First-principles data

compound & symmetry & system & method & remark & result \\
\hline
AuNi$_2$Te$_6$ & P$\bar{3}$1m & - & DFT-PBEsol & - & min. optical phonon freq. at Γ (imag. as negative) 62.79 cm⁻¹ \\
Au$_3$ZrSr$_2$Sb$_4$ & P$\bar{4}$m2 & - & AM05 & - & heat of formation -0.56 eV per atom \\
BiCeTe & P4/nmm & - & HSEsol & - & total magnetic moment per atom 0.34 μB/atom \\
MoSTe & R$\bar{3}$m & - & rev-vdW-DF2 & - & calculated band gap E$_g$ 0.00 eV \\
Ta$_2$ScNaO$_6$ & Fm$\bar{3}$m & - & MACE-MPA-0 (machine-learned potential) & - & volume per atom 12.6 Å^3/atom \\
PbCsI$_3$ & Cmcm & ε$_{biax}$ = +1.6% in the (001) plane, all other strains zero & B3LYP & - & calculated band gap E$_g$ 3.49 eV \\
LaBaNO & R3m & (0001) in-plane biaxial strain of -2.4% & DFT-PBEsol & - & calculated minimum direct band gap 0.680 eV \\
Al$_3$InAs$_3$Sb & Amm2 & - & AK13 & - & orientationally averaged effective hole mass (harmonic average) 0.286 mₑ \\
Hg$_4$SeS$_3$ & Cmmm & - & DFT-PBEsol & - & volume per atom 21.0 Å^3/atom \\
WTe$_2$F & R$\bar{3}$m & - & DFT-PBEsol & - & near-Fermi-level density of states (DOS, window half-width ≈ 0.2 eV) 0.531 states/eV per atom; Fermi velocity averaged over the Fermi surface 4.208 10⁵ m/s \\
Ag$_2$Ba$_3$Sb$_4$ & C2/m & - & optPBE-vdW & doubtful: it includes the strain energy of another functional's geometry & heat of formation -0.75 eV per atom \\
Co$_2$LiIO$_6$ & R3 & (10$\bar{1}$0) in-plane biaxial strain of +0.75% & DFT-r2SCAN & - & calculated minimum direct band gap 1.094 eV \\
Au$_2$Pt$_9$Cr & P4/mmm & - & MACE-MPA-0 (machine-learned potential) & without LO-TO splitting & ω$_{max}$(Γ) 202 cm⁻¹ \\
BiSnHg & I4mm & - & DFT-PBEsol & - & volume per atom 26.7 Å^3/atom \\
AgCaTeF & P4/nmm & uniaxially strained by +0.5% along [001] & DFT-r2SCAN & - & volume per atom 20.9 Å^3/atom \\
TaLuN$_2$ & P6$_3$/mmc & - & PET-OMAD-S (machine-learned potential) & without LO-TO splitting & ω$_{max}$(Γ) 662 cm⁻¹ \\